{"formula": "NiAs-type NbS", "sg": "P63/mmc", "case": "+3% biaxial strain in the (0001) plane, other dimensions held", "xc": "CHGNet 0.3.0 (machine-learned potential)", "lowest optical phonon at the zone centre (negative if imaginary) [cm⁻¹]": -148.9}
{"formula": "Ta-Nb-Ir compound TaNbIr2", "sg": "P4/mmm", "xc": "optB88-vdW", "lowest optical phonon at the zone centre (negative if imaginary) [cm⁻¹]": 82.98}
{"formula": "rutile-type manganese(II) fluoride", "case": "(001) in-plane biaxial strain of +3.6%, no out-of-plane cell relaxation", "xc": "MACE-MPA-0 (machine-learned potential)", "remark": "not the ground state", "lowest optical phonon at the zone centre (negative if imaginary) [cm⁻¹]": 95.19}
{"formula": "InBN2", "sg": "R3m", "case": "external pressure of 2 GPa", "xc": "PET-OMat-S (machine-learned potential)", "lowest optical phonon at the zone centre (negative if imaginary) [cm⁻¹]": 172.2}
{"formula": "HgBa2CuO4 (mercury barium copper oxide)", "sg": "P4/mmm", "case": "+3% isotropic strain within the (001) plane", "xc": "r²SCAN", "lowest optical phonon at the zone centre (negative if imaginary) [cm⁻¹]": 52.55}
{"formula": "alpha-zirconium", "xc": "CHGNet 0.3.0 (machine-learned potential)", "lowest optical phonon at the zone centre (negative if imaginary) [cm⁻¹]": 41.43}
{"formula": "Sr-Ag-Al compound SrAg2Al2", "sg": "I4/mmm", "xc": "PET-OMAD-S (machine-learned potential)", "lowest optical phonon at the zone centre (negative if imaginary) [cm⁻¹]": 64.07}
{"formula": "ScGaAlInO6", "sg": "R3", "case": "+1.5% uniaxial strain along [0001]", "xc": "SevenNet-0+D3(BJ) (machine-learned potential)", "lowest optical phonon at the zone centre (negative if imaginary) [cm⁻¹]": 145.1}
{"formula": "CdZnTe2 (cadmium zinc telluride)", "sg": "R3m", "xc": "MACE-MPA-0 (machine-learned potential)", "lowest optical phonon at the zone centre (negative if imaginary) [cm⁻¹]": 32.10}
{"formula": "SnSSe", "case": "nanosheet, both in-plane lattice constants changed by -0.8%", "xc": "PET-MAD-S 1.6 (machine-learned potential)", "lowest optical phonon at the zone centre (negative if imaginary) [cm⁻¹]": 134.6}
{"formula": "rhombohedral BiFeO3", "sg": "R3c", "xc": "PET-OMat-S (machine-learned potential)", "lowest optical phonon at the zone centre (negative if imaginary) [cm⁻¹]": 85.78}
{"formula": "Ca4PBiO", "sg": "I4mm", "case": "cell parameters taken from Ca4AsBiO", "xc": "MACE-MPA-0 (machine-learned potential)", "lowest optical phonon at the zone centre (negative if imaginary) [cm⁻¹]": 67.08}
{"formula": "In2Ga3As5 (indium gallium arsenide)", "sg": "I-4m2", "case": "uniaxial strain ε = +2.25% along [110]", "xc": "LDA", "lowest optical phonon at the zone centre (negative if imaginary) [cm⁻¹]": 43.64}
{"formula": "B5AlN6", "sg": "P31m", "xc": "PBE", "lowest optical phonon at the zone centre (negative if imaginary) [cm⁻¹]": 384.4, "mean electronic relative permittivity": 4.671, "long-wavelength refractive index (mean over directions)": 2.161, "birefringence (extraordinary less ordinary index)": 0.018}
{"formula": "NiAs-type SnIr", "sg": "P63/mmc", "xc": "PW91", "lowest optical phonon at the zone centre (negative if imaginary) [cm⁻¹]": 99.02}
{"formula": "Mg2PCl", "sg": "R3m", "case": "-2.4% isotropic strain within the (0001) plane", "xc": "MACE-MPA-0 (machine-learned potential)", "lowest optical phonon at the zone centre (negative if imaginary) [cm⁻¹]": 38.11}
{"formula": "HgZnSTe", "sg": "Pmm2", "xc": "PET-OMat-S+D3(BJ) (machine-learned potential)", "lowest optical phonon at the zone centre (negative if imaginary) [cm⁻¹]": 28.10}
{"formula": "tetragonal BaTiO3", "sg": "P4mm", "case": "+2% uniaxial strain along [100]", "xc": "r²SCAN", "lowest optical phonon at the zone centre (negative if imaginary) [cm⁻¹]": -230.8}
{"formula": "Li3Sb (lithium antimonide)", "sg": "Fm-3m", "xc": "MACE-MPA-0 (machine-learned potential)", "lowest optical phonon at the zone centre (negative if imaginary) [cm⁻¹]": 154.7}
{"formula": "NaLaSn2O6 (sodium lanthanum tin oxide)", "sg": "P4/mmm", "xc": "PBE", "lowest optical phonon at the zone centre (negative if imaginary) [cm⁻¹]": -78.74}
{"formula": "fluorite ceria", "case": "uniaxial strain ε = +1% along [110]", "xc": "PET-OMat-S (machine-learned potential)", "lowest optical phonon at the zone centre (negative if imaginary) [cm⁻¹]": 255.7}
{"formula": "WSeTe", "case": "sheet, +3% biaxial strain in its plane", "xc": "PBEsol", "lowest optical phonon at the zone centre (negative if imaginary) [cm⁻¹]": 138.2}
{"formula": "CsLiMoS4 (cesium lithium molybdenum sulfide)", "sg": "F-43m", "xc": "PBEsol", "lowest optical phonon at the zone centre (negative if imaginary) [cm⁻¹]": -64.19, "mean electronic relative permittivity": 3.736, "long-wavelength refractive index (mean over directions)": 1.933, "birefringence (extraordinary less ordinary index)": 0.000}
{"formula": "B2 rubidium bromide", "case": "uniaxial strain ε = +1.5% along [110]", "xc": "r²SCAN", "lowest optical phonon at the zone centre (negative if imaginary) [cm⁻¹]": 72.55}